Calculated properties

Within PBE0-D3(BJ) on r²SCAN+rVV10 geometries, the reaction Hf-O + H2O → Hf-OH + H-O of one molecule with one Hf-O bond in HfO$_2$ with an amorphous structure (one typical reaction site, bond length 2.2 Å, first shell of the attacked Hf: 6 O, of the leaving O: 4 Hf at 99°, 102° and 105° to the bond) (remark: barely checked against measurements; a learned potential made the glass; other bonds change too; probably about 0.2 eV too low, to judge by coupled cluster on molecules; the search is unsure in glasses with a metal; the attacked bond doesn't fully break; a higher saddle may lie on the way) is found to have a transition state energy E$_{TS}$ (referenced to the free gas and pristine glass) of 1.92 eV. The reaction CoCp(CO)2 → Co(CO)2* + C5H5* (CoCp(CO)2 = dicarbonyl(cyclopentadienyl)cobalt) on bare TiN(100) slab (lateral cell area: 1.16 nm²) was studied in RPBE//r²SCAN+rVV10 (remark: r2SCAN+rVV10 missed its lab check on barriers; a higher saddle may lie on the way; a lower path may exist; the saddle may be that of another motion), where its ΔE‡ relative to the separated reactants equals 1.24 eV.